{"formula": "CH₃NCCH₂ adsorbed on the Al/Sc termination of Al₃Sc(111)", "xc": "rev-vdW-DF2", "longest C-N bond length within the adsorbate [Å]": 1.47}